Simulation summary

When (Al + Cl)-doped rutile TiO2 (8-f.u. cell, 1 Ti replaced with Al, 1 O replaced with Cl) (lowest arrangement found, stress-free, space group Cm, the ideal rutile cell's axes a ≤ b) is calculated with GGA-PBEsol (remark: the same calculation in PBEsol on the r2SCAN+rVV10 structure missed its lab check), the electronic contribution to the permittivity along a is 6.11, the high-frequency dielectric constant along b is 6.11 and the high-frequency relative permittivity parallel to the c axis is 7.28.
When anatase TiO2 with 1 Si for Ti in 8 formula units ((001) film at 0% biaxial strain, space group P-42m, the ideal anatase cell's axes a ≤ b) is calculated with r2SCAN+rVV10 (remark: not checked against measurements; from finite fields, so perhaps 2-3% low), the electronic contribution to the permittivity along a is 5.74, the high-frequency dielectric constant along b is 5.74 and the high-frequency relative permittivity parallel to the c axis is 5.51.
We ran PBEsol on r2SCAN+rVV10 geometries on perovskite SrTiO3 with 1 Mg for Ti and 2 Nb for Ti in 8 formula units (lowest arrangement found, stress-free, space group P1, pseudocubic axes a ≤ b ≤ c) (remark: this method missed its lab check; its symmetry isn't settled) and found that its electronic contribution to the permittivity along a is 5.70, its high-frequency dielectric constant along b is 5.69 and its high-frequency relative permittivity parallel to the c axis is 5.58.
When rutile TiO2 ((100) film at +3% biaxial strain, space group Pnn2, the ideal rutile cell's axes) is calculated with LDA (remark: the same calculation in PBEsol on the r2SCAN+rVV10 structure missed its lab check), the electronic contribution to the permittivity along a is 7.21, the high-frequency dielectric constant along b is 7.72 and the high-frequency relative permittivity parallel to the c axis is 8.48.
When an anatase cell of 16 TiO2 units in which scandium replaces 2 of the titanium atoms and 1 oxygen atom is missing (lowest arrangement found, stress-free, space group Pm, the ideal anatase cell's axes a ≤ b) is calculated with PBEsol on r2SCAN+rVV10 geometries (remark: this method missed its lab check), the electronic contribution to the permittivity along a is 6.34, the high-frequency dielectric constant along b is 6.05 and the high-frequency relative permittivity parallel to the c axis is 5.77.
We ran LDA on Hf-alloyed anatase TiO2 with 1 Hf on the Ti sublattice per 8 formula units ((001) film at -2% biaxial strain, space group P-4, the ideal anatase cell's axes a ≤ b) (remark: the same calculation in PBEsol on the r2SCAN+rVV10 structure missed its lab check) and found that its electronic contribution to the permittivity along a is 6.46, its high-frequency dielectric constant along b is 6.46 and its high-frequency relative permittivity parallel to the c axis is 5.80.
When TiO2 in the rutile structure with Al on 4 of the Ti sites and vacancies on 2 of the O sites in 16 formula units (lowest arrangement found, stress-free, space group C2/m, the ideal rutile cell's axes a ≤ b) is calculated with GGA-PBEsol (remark: the same calculation in PBEsol on the r2SCAN+rVV10 structure missed its lab check), the electronic contribution to the permittivity along a is 5.14, the high-frequency dielectric constant along b is 5.08 and the high-frequency relative permittivity parallel to the c axis is 6.41.
When Ba-site-substituted BaZrO3 in the perovskite structure (1 Ca per 8 f.u.) (stress-free, space group Pm, pseudocubic axes a ≤ b ≤ c) is calculated with GGA-PBEsol (remark: the same calculation in PBEsol on the r2SCAN+rVV10 structure missed its lab check), the electronic contribution to the permittivity along a is 4.88, the high-frequency dielectric constant along b is 4.87 and the high-frequency relative permittivity parallel to the c axis is 4.94.
When Sr3Ti2O7 in the Ruddlesden-Popper structure ((001) film at -0.5% biaxial strain, space group I4/mmm, the ideal Ruddlesden-Popper cell's axes a ≤ b) is calculated with PBEsol on r2SCAN+rVV10 geometries (remark: this method missed its lab check), the electronic contribution to the permittivity along a is 5.56, the high-frequency dielectric constant along b is 5.56 and the high-frequency relative permittivity parallel to the c axis is 5.24.
We ran LDA on a rutile (110) TiO2/SnO2 SL (1 and 1 cation planes in turn, stress-free, space group Pm, the ideal rutile cell's axes a ≤ b) (remark: the same calculation in PBEsol on the r2SCAN+rVV10 structure missed its lab check) and found that its electronic contribution to the permittivity along a is 5.16, its high-frequency dielectric constant along b is 5.16 and its high-frequency relative permittivity parallel to the c axis is 6.26.
When Al/Cl co-substituted anatase TiO2 with 1 Al on the Ti sublattice and 1 Cl on the O sublattice per 16 f.u. (lowest arrangement found, stress-free, space group P1, the ideal anatase cell's axes a ≤ b) is calculated with PBEsol on r2SCAN+rVV10 geometries (remark: this method missed its lab check), the electronic contribution to the permittivity along a is 6.66, the high-frequency dielectric constant along b is 6.52 and the high-frequency relative permittivity parallel to the c axis is 6.10.
We ran PBEsol on r2SCAN+rVV10 geometries on yttrium- and tantalum-doped TiO2 anatase (1 Y and 1 Ta in place of titanium in 16 formula units) (lowest arrangement found, stress-free, space group P1, the ideal anatase cell's axes a ≤ b) (remark: this method missed its lab check) and found that its electronic contribution to the permittivity along a is 6.39, its high-frequency dielectric constant along b is 6.42 and its high-frequency relative permittivity parallel to the c axis is 5.87.